With r2SCAN+rVV10, we obtain for the reaction O-H* + HfCl4 → O-HfCl3* + HCl on amorphous Ta2O5 with 4.7 OH per nm² (1.27 nm² cell) (remark: not checked against measurements; one patch of a glass that a learned potential made; other bonds change too; the slab has a lower form) a reaction energy between isolated reactants and isolated products of -1.47 eV and a gaseous product desorption energy of 0.30 eV.
With B2GP-PLYP-D3(BJ)//ωB97X-D3(BJ), we obtain for the gas-phase dissociative ionization e⁻ + PhEt → Ph + C2H5⁺ + 2 e⁻ (parent molecule: ethylbenzene) (remark: this method's mean absolute error is over its lab check's limit) a 0 K thermochemical limit for the reaction of 12.39 eV.
With LAK on r2SCAN geometries, we obtain for an In atom (bonded to 6 O; 3.05 Å from the defect) at interstitial H (charge -1; as H on metal; nearest metals In at 1.8 Å, Zn at 2.1 Å, In at 2.6 Å, Zn at 2.8 Å and In at 3.0 Å) in amorphous In-Ga-Zn oxide (In:Ga:Zn = 4:1:1) (remark: such values missed their lab check, which had only other elements; a learned potential made the glass; usually not the lowest form at this charge) a ¹¹⁵In nuclear quadrupole coupling constant (C_Q) of -160 MHz.
With rev-vdW-DF2, we obtain for an adsorbed O atom on the Si-terminated CoSi2(111) surface precovered with 3.6 CO/nm² (A = 1.12 nm²) a net atoms-in-molecules (AIM) charge of the adsorbate of -1.33 e, a work-function difference between the surface with and without the adsorbate of 0.17 eV and a wavenumber of the stiffest harmonic adsorbate mode of 743 1/cm.
With DFT-HSE06, we obtain for Zr on Mo's site beside a vacancy of Te in free-standing monolayer 2H-MoTe2 (remark: not checked against measurements) a binding energy Eb for neutral pair from neutral constituents (positive = bound) of 0.36 eV.
Calculations on a C atom (in C6H15NSi; bonded to 3 H and C; one of 4 alike) of reacted SiH3(NiPr2) (split into C6H15NSi (on Al and Ru) and 2 × H (on Ru)) on clean (110)-oriented RuAl surface (areal coverage of 1.00 per square nanometer) with RPBE ΔSCF on r2SCAN+rVV10 geometries (remark: not checked against measurements; other products may be lower; the hole is probably overscreened in this small cell; a charge-transfer final state, so the main line may lie higher) yield a chemical shift of the carbon 1s binding energy relative to C with 3 H and one C as neighbours in SiH3(NiPr2) vapour after adding the work function of the surface without adsorbate of -0.52 eV.
Calculations on a free-standing 1.78 nm thick (110) film of Mo (space group Im-3m) (8 atomic layers, with 7.1 N atoms/nm² adsorbed in an ordered layer on the top face) with DFT-r2SCAN (remark: not checked against measurements) yield a surface binding energy per adsorbed N atom with respect to ½ N2 (negative if favourable, not ZPE-corrected) of -1.65 eV.
Calculations on the hydrogen interstitial in zinc blende SiGe (an ordered alloy, charge 0, spin 1/2, about C3v symmetry, nucleus: Si with 4 Ge at 2.40 to 2.41 Å and 1 H at 2.54 Å, 5.92 Å from the atom with the most spin, mean of 3 alike) with DFT-HSE06 (remark: this charge is never the stable one; probably depends on the cell's size; sensitive to the k-mesh) yield a N↑ − N↓ in the atom's Voronoi cell of 0.015 electrons and a p-orbital spin population in the atom's PAW sphere of 0.007 electrons.
With ωB97M-V//r2SCAN+rVV10, we obtain for bis(cyclopentadienyl)dimethylhafnium adsorbed on a full inhibitor layer of (dimethylamino)trimethylsilane (bound by SiMe3(NMe2) + H* → SiC3H9* + C2H7N; 2.8 per nm²) on amorphous SiO2 with 4.1 OH/nm² (supercell area of 1.45 nm²) (remark: not checked against measurements; one patch of a glass that a learned potential made; the slab has a lower form) an energy change on adsorption of the intact molecule (negative if bound) of -0.71 eV.
With PBE0-D3(BJ)/SMD//B3LYP-D4, we obtain for HF-induced Ge-Ge bond breaking in GeH2(OH)-GeH3 (a germanium cluster model) in water (3 extra explicit H2O, [etchant] = 1 M, associative pathway) (remark: this method missed its lab check; ωB97M-V's barriers for Ge and SiGe are far above those from measured etch rates) a maximum Gibbs energy rise from the reactants or any minimum to a later transition state at 25 °C of 139.5 kJ/mol and a per-bond log10 TST rate (rate in s⁻¹) for 1 M etchant at T = 25 °C of -11.7.
With r2SCAN-D4//ωB97X-D3(BJ), we obtain for the gas-phase dissociative ionization e⁻ + Si(NH2)(OMe)2 → Si(NH2)(OMe) + OCH3⁺ (rearranged) + 2 e⁻ (remark: not checked against measurements) a 0 K thermochemical limit for the reaction of 10.28 eV.
With r2SCAN+rVV10, we obtain for the reaction Si-N + H2O → Si-OH + H-N of one molecule with one Si-N bond in H-containing amorphous SiOCN (11 at.% H, simulated as Si40O40N18C10H14) (at one 1.75 Å bond picked for a low product, with the attacked Si bonded to 2 O and 2 N, and the leaving N to 3 Si at angles of 125° and 126° to the bond, in the product) (remark: the glass is a bond-switching model) a Si···N separation of the attacked centre and the leaving atom of 3.38 Å, a distance between the attacked Si and the O of the molecule of 1.59 Å, an O(molecule)–H(transferred) distance of 3.26 Å and a distance between the leaving N and the transferred H of 1.01 Å.
With DFT-PBEsol, we obtain for Cu_3/H:Ge(100)-(2×1), each dimer atom singly H-capped (no chemical reaction with the support) (remark: the same calculation in r2SCAN+rVV10 missed its lab check; rests on an intact structure that is metastable against reacting with the surface; the flat form isn't level) an energy of the heaped or upright form less the flat-lying form of 0.01 eV.
Calculations on an unsupported 6-cation-layer HfO2 (111) slab cleaved from the monoclinic P21/c phase (no adsorbates) with one-shot HSE06 on r2SCAN+rVV10 orbitals and geometries (remark: not checked against measurements; the k-mesh can miss a band edge) yield an electron affinity E_vac − EC (bulk EC, avg. of both faces) of 2.37 eV.
Calculations on the reaction PhCOOH → C7H5O2* + H* (by O-H scission, with the H going to the surface's N; PhCOOH = benzoic acid) on clean TiN (100) facet (supercell area of 1.16 nm²) with rev-vdW-DF2//r2SCAN+rVV10 (remark: not checked against measurements) yield a reaction energy to the adsorbed products, relative to the separated reactants of -1.81 eV.
With r2SCAN+rVV10, we obtain for a substitutional fluorine impurity at the selenium site in triclinic Ge4Se3S (space group P-1) (atomically ordered alloy, substitution at the 2i Wyckoff site, 3 neighbouring Ge atoms, average site–Ge distance 2.57 Å) a nearest-neighbour F–Ge distance, charge state +1 of 1.85 Å, a magnitude of the F displacement from its lattice site for defect charge +1 of 0.60 Å, a nearest-neighbour F–Ge distance, charge state -1 of 1.84 Å and a magnitude of the F displacement from its lattice site for defect charge -1 of 1.03 Å.
With DFT-r2SCAN, we obtain for ruthenium diffusing interstitially in tetragonal iridium oxide (space group P4_2/mnm) a QTAIM (Bader) net atomic charge of Ru at the saddle point of 1.18 e, a magnetic moment of Ru at the transition state of 0.18 μB, a saddle-point relaxation volume of 13.4 Å3, a minimum Ru-O distance at the transition state of 1.99 Å and a minimum Ru-Ir distance at the transition state of 2.45 Å.
Calculations on Ba-doped monoclinic ZrO2 (P21/c) with Ba on 3.12% of cation sites and charge-compensating vacancies on 1.56% of O sites (stress-free, Zr31BaO63 SQS supercell, one configuration) with DFT-r2SCAN (remark: not checked against measurements) yield a total energy difference with respect to the polar Pca2_1 polymorph of -34.9 meV per formula unit.
Calculations on SiCl4 adsorbed on β-Si3N4(0001) with 6.0 Si-H and 6.0 NH per nm² (coverage 0.67 per nm², intact) with RPBE-D3//r2SCAN+rVV10 (remark: not checked against measurements) yield an Ead (negative values indicate attraction to the surface) of -0.43 eV.
Calculations on an O atom (bonded to 1 In, 1 Ga and 1 Zn at 1.82 to 2.04 Å) in amorphous InGaZnO_x (In/Ga/Zn molar ratio 2/1/1) (melt-quench model no. 7, without defects) with LAK on r2SCAN geometries (remark: such values missed their lab check; a learned potential made the glass) yield a ¹⁷O quadrupole coupling C_Q (eQV_zz/h) of 4.21 MHz.
Calculations on the gas-phase reaction ZnH(NMe2) → ZnH2 + MeN=CH2 with transition-state theory on PBE0-D3(BJ) (remark: not checked against measurements) yield a base-10 logarithm of the high-pressure limiting rate constant (in s⁻¹) at 200 °C of -5.5, a base-10 logarithm of the high-pressure limiting rate constant (in s⁻¹) at 300 °C of -2.1 and a base-10 logarithm of the high-pressure limiting rate constant (in s⁻¹) at 400 °C of 0.2.
Calculations on oxygen vacancy with incorporated fluorine near the interface between amorphous SiO2 and the amorphous InGaZnO4 beneath it (5.6 Å deep in a-SiO2, measured from interface 1) with HISS (remark: one site in one model; not checked against measurements) yield an energy gain on capture of a free F atom (positive if bound) without change of the charge state +1 of 7.08 eV, a fluorine binding energy (positive when bound, relative to the free atom) for EF at the top of the valence band of amorphous InGaZnO4 of 3.11 eV, a binding energy Eb referenced to an isolated F atom, positive for a bound state, for the Fermi level at the middle of the amorphous InGaZnO4 band gap of 4.89 eV and a binding energy of F relative to a free F atom (positive if bound), Fermi level at the CBM of amorphous InGaZnO4 of 6.67 eV.
With PBEsol (partly with r2SCAN force constants) + T-matrix and Boltzmann transport, we obtain for a substitutional gallium impurity at the carbon site in zinc blende silicon carbide (q = +2, 3 unpaired spins, without phonon-carrier scattering) (remark: the same calculation in r2SCAN missed its lab check on dopants that give free carriers; the defect's scattering is probably a little low; leaves out scattering by the defect's spin or reorientation; may not be converged in the phonon mesh; rough, as it's largely extrapolated to long waves; from a small supercell, whose images affect the defect strongly) a phonon heat conductivity for 1 × 10²¹ defects per cubic centimeter at 300 K of 68.2 W/(m·K).
With a mean-field microkinetic model on optB88-vdW//rev-vdW-DF2 (worse than guessing on published processes), we obtain for thermal atomic layer deposition of Ir on Ir(111) from IrH(CO)4 and CH3CH2OH, with IrH(CO)4 dosed first (doses: 10 Pa for 2 s then 100 Pa for 10 s, with 5 s purges) (remark: this model missed its lab check; the model has no sink for the precursor's carbon, so any that stays limits growth; unlimited, CVD-like growth from an endless supply of gas, with solid C favoured) a net Ir GPC at 100 °C of 6.7 atoms/nm², a net Ir GPC at 200 °C of 3100 atoms/nm², a net Ir GPC at 300 °C of 130000 atoms/nm² and a net Ir GPC at 400 °C of 120000 atoms/nm².